First-principles data

the reaction Ir(EtCp)(chd)* → Ir(chd)* + (EtCp)* on Ir(111) precovered with 1.2 (EtCp) per nm² (1.61 nm² cell, chd: 1,3-cyclohexadiene) was studied in harmonic transition-state theory on optB88-vdW//rev-vdW-DF2 (remark: the same calculation in rev-vdW-DF2 missed its lab check on clean surfaces' barriers; DFT didn't follow the whole path; the saddle is mainly another motion than the bond's breaking; may be too fast, as any rise to the separated fragments isn't counted), where its log10 of the rate constant of the forward reaction in s⁻¹ at 200 °C equals 4.1, its log10 of the rate constant of the forward reaction in s⁻¹ at 300 °C equals 5.4 and its log10 of the rate constant of the forward reaction in s⁻¹ at 400 °C equals 6.3.
Within PBEsol ΔSCF on r²SCAN+rVV10 geometries, an O atom (in H3O3Si; bonded to O and Si) of the adsorbed product of the step O-SiH3* + O3 → O-SiH2(OOOH)* (earlier: SiH3(NiPr2) binds at O-H and loses NiPr2 as HNiPr2) on α-cristobalite SiO2(101) with 4.9 single silanols per nm² (coverage 0.61 per nm²) (remark: not checked against measurements; the product may have lower forms) is found to have a chemical shift ΔEb of the oxygen 1s binding energy relative to oxygen bonded to oxygen in O3 vapour of -2.96 eV.
2H-WSe2 (P63/mmc) containing 2.0×10²¹ cm⁻³ substitutional As_Se defects (6.25% of Se sites) (bulk layered crystal, periodic array of neutral dopants, at the undoped r2SCAN+rVV10 lattice, no spin-orbit coupling) was studied in LAK on r²SCAN+rVV10 geometries (remark: the same calculation in HSE06 missed its lab check), where its computed ΔEg (undoped host, same hole density, jellium background) equals 0.001 eV.
An O atom (bonded to 2 In, 1 Ga and 1 Zn; 2.92 Å from the defect) at an O vacancy holding one H (charge +1; as H on metal; the missing O was bonded to 3 In and 1 Ga; nearest metals Ga at 1.9 Å, In at 2.2 Å, In at 2.4 Å, In at 2.6 Å and Ga at 3.6 Å) in amorphous InGaZnO4 was studied in HSE06 on r²SCAN geometries (remark: such values missed their lab check; a learned potential made the glass; the sign means little, as η is near 1), where its ¹⁷O QCC (C_Q) equals 1.17 MHz.
A Zn atom (bonded to 5 O; 2.59 Å from the defect) at an O vacancy (charge +2; the missing O was bonded to 4 Zn; nearest metals Zn at 2.2 Å, Zn at 2.6 Å, Zn at 3.0 Å, Ga at 3.1 Å and Zn at 3.2 Å) in amorphous gallium zinc oxide with an atomic Ga:Zn ratio of 1:2 was studied in LAK on r²SCAN geometries (remark: such values missed their lab check; a learned potential made the glass), where its ⁶⁷Zn quadrupole coupling constant (C_Q) equals 23.9 MHz.
The initial uptake of (1,3-cyclohexadiene)(p-cymene)ruthenium with no inhibitor on clean (110) surface of tungsten in comparison with amorphous SiO2 bearing 4.1 OH per square nanometer (precursor at 10 Pa) was studied in transition-state theory on optB88-vdW//r²SCAN+rVV10 (no better than guessing on published processes) (remark: r2SCAN+rVV10 missed its lab check on sticking probabilities; first steps on ideal surfaces, not a film's selectivity; one patch of a glass that a learned potential made; the limits are for a further step that takes 1 s or no time; the slab has a lower form; this approach missed its lab check on selectivity; uptake on SiO2 may be too low; uptake on W(110) may be too high), where its lower estimate of log10 of the relative uptake rate, W(110) vs. SiO2, at T = 150 °C equals 0.0, its lower estimate of log10 of the relative uptake rate, W(110) vs. SiO2, at T = 250 °C equals 0.0, its lower estimate of log10 of the relative uptake rate, W(110) vs. SiO2, at T = 350 °C equals 0.4, its upper estimate of log10 of the uptake rate on W(110) relative to SiO2 at 150 °C equals 4.1, its upper estimate of log10 of the uptake rate on W(110) relative to SiO2 at 250 °C equals 7.2 and its upper estimate of log10 of the uptake rate on W(110) relative to SiO2 at 350 °C equals 8.7.
Within RPBE//rev-vdW-DF2, CH2CHCHCH2* → CH2CHCHCH* + H* on the Si-terminated tetragonal MoSi2(112) surface is found to have an energy barrier for the surface reaction from the adsorbed initial state of 1.78 eV and a TS energy vs. gas-phase reactant of 0.34 eV.
Within DFT-r2SCAN, 3C-SiC (F-43m) with Bi on 6.25% of the Si sites (3.0×10²¹ cm⁻³) (periodic array of neutral dopants, at the undoped r2SCAN lattice, no spin-orbit coupling) (remark: the same calculation in HSE06 missed its lab check) is found to have a computed doping-induced band gap change between the host-like band edges of 0.052 eV.
splitting of Sc(C2H5)I2* into ScI2* + C2H5* on the mixed aluminum/scandium-terminated Al3Sc(111) surface was studied in harmonic transition-state theory on rev-vdW-DF2 (remark: this method missed its lab check on barriers), where its log10 of the rate constant of the forward reaction in s⁻¹ at 200 °C equals 7.0, its log10 of the rate constant of the forward reaction in s⁻¹ at 300 °C equals 8.1, its log10 of the rate constant of the forward reaction in s⁻¹ at 400 °C equals 8.8 and its base-10 logarithm of the per-site reverse rate constant in s⁻¹ at 300 °C and unit coverages equals 10.3.
C on Si's site in β-Si3N4 (P63/m) (charge 0, Cs symmetry) was studied in DFT-r2SCAN, where its average distance between the defect C atom and 4 neighboring N atoms equals 1.539 Å and its total spin magnetic moment equals 0 μB.
Within transition-state theory on optB88-vdW//r²SCAN+rVV10, methanethiol adsorbed on clean Ru(0001) (1.01 nm² cell) (remark: not checked against measurements) is found to have an activation energy for molecular desorption from the Arrhenius equation at 250 °C of 1.37 eV, a log10(k_des/s⁻¹) for molecular desorption at 150 °C of 0.9, a log10(k_des/s⁻¹) for molecular desorption at 250 °C of 4.0, a log10(k_des/s⁻¹) for molecular desorption at 350 °C of 6.1 and a log10(k_des/s⁻¹) for molecular desorption at 450 °C of 7.6.
Within PBEsol on HSE06 geometries, S on Si's site next to interstitial O in diamond cubic Si (Fd-3m) (charge +1, spin 1/2, about C1 symmetry, nucleus: S with 3 Si at 2.26 to 2.36 Å, part of the defect, 2.93 Å from the atom with the most spin) is found to have a ³³S nuclear quadrupole coupling constant of 12.6 MHz and a net spin within the atom's Voronoi cell of 0.050 electrons.
the aqueous etching reaction in which HF acts with HCl to split the Si–N bond of SiF3-NHSiH3 (a model cluster for Si3N4) (3 further explicit waters, etchant at 1 mol/L, its parts already together, associative path) was studied in LC-ωPBE-D3(BJ)/SMD//B3LYP-D4 (remark: this method missed its lab check; the change with temperature is unreliable; ωB97M-V's Si-N barriers are far below those from measured etch rates), where its log10 of the Eyring rate constant per bond (s⁻¹) at 80 °C and 1 M preassociated etchant equals 3.1.
tetragonal (P42/nmc) HfO2 doped with Si on 3.12% of the cation sites, plus uncompensated vacancies on 3.12% of the O sites (stress-free, one quasi-random Hf31SiO62 cell) was studied in r²SCAN+rVV10, where its effective coordination number of Si equals 4.0, its average bond length lav of Si equals 1.671 Å, its effective coordination number of Hf equals 6.4, its average bond length lav of Hf equals 2.134 Å, its effective coordination number of O equals 3.2 and its average bond length lav of O equals 2.102 Å.
the loss of one O atom from adsorbed HCOOH to the Rh(111) surface, leaving CHOH* and O*, at a CO precoverage of 6.0 per nm² (1.01 nm² cell) was studied in RPBE//rev-vdW-DF2 (remark: the clean surface's value is doubtful), where its ΔΔE_TS (covered − clean, each vs. gas phase) equals 0.19 eV.
Cleavage through a sheet of interstitial H in the (111) plane of Cu (Fm-3m) (6.03 H per nm² or 1 per 3 primitive cells of the plane, neutral cell, cut between atomic planes 2.06 Å apart) was studied in DFT-r2SCAN, where its change in relaxed ideal work of fracture per H atom (energy at the new surface minus that in the bulk, negative if embrittling) equals -0.76 eV and its relative change in relaxed W_sep vs. the pure crystal equals -23.3 %.
An O atom (bonded to 2 In, 1 Ga and 1 Zn; 3.23 Å from the defect) at interstitial H (charge +1; as a hydroxyl; nearest metals Zn at 2.3 Å, In at 2.6 Å, In at 2.6 Å, Zn at 2.6 Å and In at 3.0 Å) in amorphous InGaZnO_x (In/Ga/Zn molar ratio 4/2/3) was studied in DFT-r2SCAN (remark: not checked against measurements; a learned potential made the glass; the structure isn't a minimum in HSE06; includes a lasting rearrangement of the glass; without the cell's charged background, about 0.2 eV higher per unit of positive charge; with the core hole its sign may differ), where its O 1s XPS binding energy shift (initial-state approximation) referenced to the mean of all O sites in the defect-free film equals 0.21 eV and its change in the atom's initial-state O 1s binding energy on introducing the defect equals 0.02 eV.
the reaction Ta((CH3)3CN)(N(CH3)2)(NH2)* → Ta((CH3)3CN)(N(CH3)2)* + NH2* on N-terminated ε-TaN(10-11) was studied in RPBE//rev-vdW-DF2 (remark: this method puts whole depositions too far uphill), where its energy change of the surface reaction, each species adsorbed on its own equals -0.14 eV.
The reaction [C4H9S]* + MoCp2H2 → H* + [C4H9S]MoH(C5H5)2* (MoCp2H2 = bis(cyclopentadienyl)dihydridomolybdenum) at a full inhibitor layer of butanethiol (bound by BuSH → C4H9S* + ½ H2; 5.9 per nm²), less one molecule per cell, on clean Mo(110) (1.54 nm² cell, gas at 10 Pa) was studied in transition-state theory on r²SCAN+rVV10 (remark: not checked against measurements; from a constrained structure, not a true saddle; the top may be a constrained point on the way into the layer; with estimated vibrations), where its kB T² d ln k/dT for the reaction from the adsorbed state at 250 °C equals 1.06 eV, its log10 of the pre-exponential factor for the reaction from the adsorbed state in s⁻¹ at 250 °C equals 12.1, its log10 of the rate constant from the adsorbed state in s⁻¹ at 250 °C equals 1.8, its decadic logarithm of the reverse reaction rate constant, k in s⁻¹, at 250 °C equals 2.2 and its log10 of the forward rate per site in s⁻¹ at 250 °C, ignoring the reverse reaction equals -7.4.
the Kr–I pair (neutral atoms, isolated) (lowest electronic state found, classical scattering by the repulsive part of the potential, by centre-of-mass energy) was studied in scalar-relativistic Hartree-Fock (remark: not checked against measurements), where its transport cross section at 100 eV equals 5.76 Å², its transport cross section at 300 eV equals 3.46 Å², its transport cross section at 1000 eV equals 1.86 Å² and its transport cross section at 3000 eV equals 0.967 Å².
Carbon atoms inserted at random interstitial positions in RuAl (Pm-3m, no. 221) (11.8 per 100 lattice sites) was studied in r²SCAN on PBEsol geometries, where its g(EF), electronic density of states per atom at the Fermi level equals 0.31 states/(eV atom).
the gas-phase dissociative electron attachment e⁻ + ZnCl(OMe) → Zn(OMe)⁻ + Cl was studied in CCSD(T)//ωB97X-D3(BJ) (remark: not checked against measurements), where its 0 K thermochemical limit for the reaction equals 2.84 eV.
Within DFT-r2SCAN, w-ZnO:Ca with Ca at 33.3% of cation sites (stress-free, one quasi-random Zn32Ca16O48 cell, single domain) (remark: the same calculation in r2SCAN+rVV10 missed its lab check) is found to have a piezoelectric charge constant d33 of 46.1 pm/V, a piezoelectric charge constant d31 of -19.1 pm/V, a piezoelectric charge constant d15 of -11.6 pm/V and an effective thin-film piezoelectric constant d33,f, clamped in plane, along c of 15.26 pm/V.
CH3CCHCCH3 adsorbed on Al/Ir-terminated IrAl(110) was studied in r²SCAN+rVV10//rev-vdW-DF2 (remark: the same calculation in rev-vdW-DF2 missed its lab check), where its energy of formation from CH4(g) and H2(g) equals 4.24 eV.
An O atom (bonded to 2 In and 2 Ga; to 1 In and 2 Ga without the defect; 3.02 Å from the defect) at an O vacancy holding one H (charge -1; as H on metal; the missing O was bonded to 1 In, 1 Ga and 2 Zn; nearest metals In at 1.8 Å, Zn at 2.0 Å, Zn at 2.3 Å, Ga at 2.7 Å and Ga at 3.5 Å) in amorphous In-Ga-Zn oxide (In:Ga:Zn = 2:1:1) was studied in HSE06 on r²SCAN geometries (remark: such values missed their lab check; a learned potential made the glass; it may ionize in a larger cell; metals trap two of the electrons, and in HSE06 such forms are almost never as stable as charge +1), where its ¹⁷O QCC (C_Q) equals 3.63 MHz.
ZrO2 (Pca2₁) doped with Ce at 6.25% of the cation sublattice ((111) film at -1% biaxial strain, one quasi-random Zr30Ce2O64 cell, single domain, axis 1 the long one and 3 along the polarization as counted from fluorite) was studied in r²SCAN+rVV10 (remark: not checked against measurements), where its C11 equals 387 GPa, its C22 equals 389 GPa, its C33 equals 371 GPa, its C23 equals 133 GPa, its C13 equals 123 GPa and its C12 equals 160 GPa.
Within DFT-r2SCAN, H_{i}-V_{Ga} in α-GaN (charge -2, Cs symmetry, local vibrational mode: the highest of 4, mainly a stretch of N-H) is found to have a harmonic wavenumber ν̃ of 3238 cm⁻¹, a wavenumber ν̃ in the harmonic approximation for ²H on the defect's H site of 2367 cm⁻¹ and a ν̃_harm (¹⁴N → ¹⁵N at an N 1.03 Å from the defect H) of 3231 cm⁻¹.
Within transition-state theory on optB88-vdW//r²SCAN+rVV10, the reaction O-[C6H11]* + MoCl5 → O-MoCl4* + [C6H11]Cl at a full inhibitor layer of 3-hexyne (bound by hexyne + H* → C6H11*; 2.5 per nm²) on amorphous HfO2 with 6.7 OH per nm² (1.19 nm² cell, gas at 10 Pa) (remark: not checked against measurements; an unconfirmed saddle; one patch of a glass that a learned potential made; the adsorbed precursor is ionized, so this holds only at about one per cell; the separated products may be too high; with estimated vibrations) is found to have a log10 of the net rate per site in s⁻¹ at 250 °C, ignoring competing reactions of -4.3, a log10 of the net rate per site in s⁻¹ at 400 °C, ignoring competing reactions of -3.5 and a log10 of the net rate per site in s⁻¹ at 550 °C, ignoring competing reactions of -3.0.
Within optB88-vdW//r²SCAN+rVV10, MoCl5 adsorbed on a full inhibitor layer of aniline (bound by aniline + OH* → C6H6N* + H2O; 2.7 per nm²) on OH-terminated amorphous TiO2 (4.1 OH nm⁻²) (1.46 nm² cell) (remark: not checked against measurements; includes a rearrangement of the surface; its electronic state is in doubt; one patch of a glass that a learned potential made) is found to have an adsorption energy for molecular (undissociated) adsorption, negative if favourable of -1.55 eV.
Within TASK, a Ga dangling bond (backed by three N) with Si in place of the Ga near the interface of Al2O3 on Al0.25Ga0.75N(0001) (0.8 Å into the Al0.25Ga0.75N from interface 1, the Ga face, (0001), of Al0.25Ga0.75N against Al2O3) (remark: one site in one model; shallow levels aren't counted; the defect moves or rebonds away from this site; its depth differs with its charge) is found to have an equilibrium trap charge state with the Fermi level at Ev of Al0.25Ga0.75N of 2 e and a stable charge state for the Fermi level at the Al0.25Ga0.75N conduction band minimum of 0.00 e.
Within ωB97M-V//ωB97X-D3(BJ), the gas-phase dissociative electron attachment e⁻ + GeF(OH) → Ge(OH)⁻ + F (remark: not checked against measurements) is found to have a 0 K thermochemical limit for the reaction of 5.14 eV.
Within ωB97M-V//ωB97X-D3(BJ), gaseous C10H15 (SMILES C[C](C)C1=CC=C(C)CC1) (remark: not checked against measurements) is found to have an adiabatic electron affinity EA_ad of 0.52 eV.